Simulation summary

| Formula | Case | Theory | Remark | Result |
|---|---|---|---|---|
| Gd-doped zinc-blende Al₀.₆₇Sc₀.₃₃N (16.7% of cations replaced) | fully relaxed, single Al₂₄Sc₁₆Gd₈N₄₈ SQS | r2SCAN+rVV10 | - | Al effective coordination number 4.0; mean Al bond length 1.929 Å; Sc effective coordination number 4.0; mean Sc bond length 2.086 Å; Gd effective coordination number 4.0; mean Gd bond length 2.251 Å |
| Mg/Zr co-substituted wurtzite AlN with cation-site fractions of 16.7% Mg and 16.7% Zr | (0001) thin film under +1% biaxial strain, one quasirandom Al₃₂Mg₈Zr₈N₄₈ supercell | r2SCAN+rVV10 | - | Al effective coordination number 3.9; mean Al bond length 1.910 Å; Mg effective coordination number 3.9; mean Mg bond length 2.073 Å; Zr effective coordination number 4.0; mean Zr bond length 2.071 Å |
| zinc blende Al0.67Sc0.33N with Ca on 2.08% of the cation sites and O on 2.08% of the anion sites | stress-free, one quasi-random Al31Sc16CaN47O cell | r2SCAN+rVV10 | - | Al effective coordination number 4.0; mean Al bond length 1.912 Å; Sc effective coordination number 4.0; mean Sc bond length 2.072 Å; Ca effective coordination number 4.0; mean Ca bond length 2.227 Å |
| Mg/Ti co-doped zinc-blende Al₀.₆₇Sc₀.₃₃N (8.33% Mg and 8.33% Ti, as fractions of cation sites) | fully relaxed, single Al₂₄Sc₁₆Ti₄Mg₄N₄₈ SQS | r2SCAN+rVV10 | - | Al effective coordination number 4.0; mean Al bond length 1.914 Å; Sc effective coordination number 3.9; mean Sc bond length 2.073 Å; Mg effective coordination number 4.0; mean Mg bond length 2.081 Å |
| Mg/Ta co-substituted wurtzite AlN with cation-site fractions of 16.7% Mg and 8.33% Ta | (0001) thin film under 0% biaxial strain, one quasirandom Al₃₆Mg₈Ta₄N₄₈ supercell | r2SCAN+rVV10 | - | Al effective coordination number 3.9; mean Al bond length 1.894 Å; Mg effective coordination number 3.9; mean Mg bond length 2.046 Å; Ta effective coordination number 3.9; mean Ta bond length 1.943 Å |
| wurtzite AlN with 16.7% Y on the cation sublattice | (0001) thin film under -1% biaxial strain, one quasirandom Al₄₀Y₈N₄₈ supercell | r2SCAN+rVV10 | - | Al effective coordination number 4.0; mean Al bond length 1.899 Å; Y effective coordination number 4.0; mean Y bond length 2.198 Å; N effective coordination number 3.7; mean N bond length 1.915 Å |
| rock-salt Al₀.₆₇Sc₀.₃₃N doped with 4.17 at.% La (cation basis) | fully relaxed, single Al₃₀Sc₁₆La₂N₄₈ SQS | r2SCAN+rVV10 | - | Al effective coordination number 5.6; mean Al bond length 2.079 Å; Sc effective coordination number 5.8; mean Sc bond length 2.181 Å; La effective coordination number 5.9; mean La bond length 2.331 Å |
| tetragonal P42/nmc HfO₂ with Al and Ta substituting 6.25% and 6.25% of the cations, respectively | polar-phase (001) in-plane lattice, ε_∥ = +2%, this phase in its lowest-energy epitaxial orientation, single quasirandom Hf₂₈Al₂Ta₂O₆₄ supercell | r2SCAN+rVV10 | the tetragonal cell is distorted, and is tetragonal only on average | Al effective coordination number 4.0; mean Al bond length 1.811 Å; Hf effective coordination number 6.1; mean Hf bond length 2.111 Å; Ta effective coordination number 5.9; mean Ta bond length 2.007 Å |
| Sc-doped wurtzite AlN with Sc on 25% of cation sites, confined to alternate (0001) planes | Al₃₆Sc₁₂N₄₈ supercell, zero stress | r2SCAN+rVV10 | - | Al effective coordination number 4.0; mean Al bond length 1.909 Å; Sc effective coordination number 3.9; mean Sc bond length 2.045 Å; N effective coordination number 3.9; mean N bond length 1.933 Å |
| zinc blende Al₀.₇₅Sc₀.₂₅N doped with Hf on 12.5% of cation sites, charge-compensated by cation vacancies on 4.17% of cation sites | fully relaxed, single Al₂₈Sc₁₂Hf₆N₄₈ SQS | r2SCAN+rVV10 | - | Al effective coordination number 4.0; mean Al bond length 1.910 Å; Sc effective coordination number 4.0; mean Sc bond length 2.079 Å; Hf effective coordination number 4.1; mean Hf bond length 2.050 Å |
| layered hexagonal (held flat) AlN with Gd on 4.17% of the cation sites | stress-free, one quasi-random Al46Gd2N48 cell | r2SCAN+rVV10 | - | Al effective coordination number 4.6; mean Al bond length 1.950 Å; Gd effective coordination number 4.9; mean Gd bond length 2.210 Å; N effective coordination number 4.5; mean N bond length 1.954 Å |
| wurtzite AlN with Mg on 8.33% of the cation sites and Hf on 8.33% of the cation sites | (0001) film at -3% biaxial strain, one quasi-random Al40Mg4Hf4N48 cell | r2SCAN+rVV10 | - | Al effective coordination number 4.0; mean Al bond length 1.869 Å; Mg effective coordination number 4.0; mean Mg bond length 2.017 Å; Hf effective coordination number 4.0; mean Hf bond length 2.013 Å |
| wurtzite AlN with 12.5% Sc on the cation sublattice | fully relaxed, single Al₄₂Sc₆N₄₈ SQS | r2SCAN+rVV10 | - | Al effective coordination number 4.0; mean Al bond length 1.897 Å; Sc effective coordination number 4.0; mean Sc bond length 2.056 Å; N effective coordination number 3.9; mean N bond length 1.909 Å |
| tetragonal P42/nmc Hf₀.₅Zr₀.₅O₂ with Al and Ta substituting 12.5% and 12.5% of the cations, respectively | fully relaxed, single Hf₁₂Zr₁₂Al₄Ta₄O₆₄ SQS | r2SCAN+rVV10 | the tetragonal cell is distorted, and is tetragonal only on average | Al effective coordination number 4.5; mean Al bond length 1.857 Å; Hf effective coordination number 6.2; mean Hf bond length 2.105 Å; Zr effective coordination number 6.4; mean Zr bond length 2.130 Å |
| wurtzite Al₀.₆₇Sc₀.₃₃N with titanium substituted on 12.5% of cation sites and a compensating cation-vacancy concentration of 4.17% of cation sites | fully relaxed, single Al₂₄Sc₁₆Ti₆N₄₈ SQS | r2SCAN+rVV10 | - | Al effective coordination number 4.0; mean Al bond length 1.905 Å; Sc effective coordination number 4.2; mean Sc bond length 2.094 Å; Ti effective coordination number 4.0; mean Ti bond length 1.949 Å |
| Yb-doped zinc-blende AlN (4.17% of cations replaced) | fully relaxed, single Al₄₆Yb₂N₄₈ SQS | r2SCAN+rVV10 | - | Al effective coordination number 4.0; mean Al bond length 1.895 Å; Yb effective coordination number 4.0; mean Yb bond length 2.138 Å; N effective coordination number 3.9; mean N bond length 1.899 Å |